With LDA, we obtain for rhombohedral ordered Mg<sub>0.5</sub>Zn<sub>0.5</sub>O (R-3m, No. 166) ((0001) in-plane biaxial strain of -0.5%) a cell parameter a of 2.959 Å, a c lattice constant of 14.49 Å, a D<sub>calc</sub> of 5.517 g/cm^3, a mean nearest-neighbor separation of 2.082 Å, a min. Zn–1NN distance of 2.112 Å and a distance from Zn to its farthest first-shell neighbor of 2.112 Å.

Calculations on Sn4GeSiO8 (P3m1) with HSE06@PBE yield a calculated direct band gap of 2.209 eV.

With r2SCAN+D3(BJ), we obtain for Sm<sub>2</sub>Hf<sub>2</sub>O<sub>7</sub> pyrochlore a highest spin magnetic moment among all atomic sites of 4.945 μB.

Calculations on δ-tungsten mononitride (P-6m2, No. 187) with GGA-PBE yield a C<sub>13</sub> of 262.9 GPa, a C<sub>33</sub> of 693.4 GPa, a C<sub>44</sub> of 108.6 GPa, a Poisson's ratio ν<sub>H</sub> in the Hill approximation of 0.311, a speed of sound (longitudinal, polycrystalline) of 6.134 km s⁻¹ and a polycrystalline transverse sound velocity of 3.212 km s⁻¹.